hydroxylated monoclinic HfO2(-111), with 2.3 terminal OH and 2.3 bridging OH per nm², C atom (bonded to O and W, and to O of the surface) of intact adsorbed W(CO)6, coverage 0.76 per nm² by PBEsol ΔSCF on r2SCAN+rVV10 geometries (remark: its lab check passed, but had no case like this; a bond of the surface opens; less sure, as electrons probably drifted into a level that the hole pulls down) → carbon 1s ionisation energy referred to the adsorbate-free surface's vacuum level after calibration against a single measured line 292.23 eV
gas-phase ion-pair formation e⁻ + Ni(CO)(PMe3) → Ni(PMe3)⁻ (as loosely held pieces) + CO⁺ + e⁻ by B2GP-PLYP-D3(BJ)//ωB97X-D3(BJ) (remark: not checked against measurements; the double hybrid and the other functionals disagree) → thermochemical threshold at 0 K 17.75 eV
elementary step Co(CH2CHCH2)(CO)* → Co(CH2CHCH2)* + CO* on CoSi(100) with mixed Co/Si termination by harmonic transition-state theory on optB88-vdW//rev-vdW-DF2 (remark: the same calculation in rev-vdW-DF2 missed its lab check on barriers) → log₁₀ of the forward rate constant kf (s⁻¹) at 200 °C 10.1, log₁₀ of the forward rate constant kf (s⁻¹) at 300 °C 10.8, log₁₀ of the forward rate constant kf (s⁻¹) at 400 °C 11.2, common logarithm of the rate constant of the back reaction in s⁻¹ per site, at 300 °C and unit coverages 8.6
InGaZnO4 (space group R3m) doped with 3.1×10²¹ cm⁻³ Sn on 25% of the Ga sites, host crystal with unmixed Ga and Zn layers at its undoped r2SCAN lattice constants, regularly spaced neutral dopants, without spin-orbit effects by LAK on r2SCAN geometries (remark: the same calculation in HSE06 missed its lab check) → Burstein–Moss shift of the undoped host at the same electron concentration in the rigid-band approximation 1.960 eV, Drude effective mass of the dopant-free host with as many conduction electrons, modelled with rigid bands 0.646 m_0, unscreened ħω_p (undoped host, rigid bands, same electron concentration) 2.56 eV